fully oxygen-covered TiN(111), with the O adatoms extending the N sublattice and a third of them carrying H, surface Ti atom (bonded to 3 O and H, and to Cl of the adsorbate; 0.6 Å above the adsorbate-free surface's top heavy atom) beside intact adsorbed TaCl5, areal coverage of 1.08 per square nanometer / PBEsol ΔSCF on r²SCAN+rVV10 geometries (remark: its lab check passed, but had no case like this; an idealized termination; a bond of the surface opens) / Ti 2p3/2 CLS relative to the substrate component: 1.00 eV
OH-terminated anatase TiO₂(001) (4.7 terminal OH nm⁻²), surface Ti atom (bonded to 6 O; 1.4 Å below the adsorbate-free surface's top heavy atom) beside intact adsorbed HfCl4, areal coverage of 0.78 per square nanometer / r²SCAN ΔSCF on r²SCAN+rVV10 geometries (remark: its lab check passed, but had no case like this; the real surface's full reconstruction is left out; less sure for a transition metal in a compound) / Ti 2p3/2 CLS relative to the substrate component: -0.40 eV / Ti 2p3/2 BE shift from the substrate line (initial-state part only): -0.71 eV / ΔBE_final(Ti 2p3/2) vs. substrate peak: 0.31 eV
clean (001)-oriented C54 TiSi₂ surface, surface Ti atom (bonded to 6 Si, and to O of the adsorbate; 0.1 Å below the adsorbate-free surface's top heavy atom) beside reacted Mo(CO)6 (split into C6MoO5 (on Si and Ti) and O (on Si and Ti)), areal coverage of 0.64 per square nanometer / RPBE ΔSCF on r²SCAN+rVV10 geometries (remark: its lab check passed, but had no case like this; the thin slab distorts; the surface is metastable, as it has a lower form; other products may be lower) / Ti 2p3/2 CLS relative to the substrate component: 0.41 eV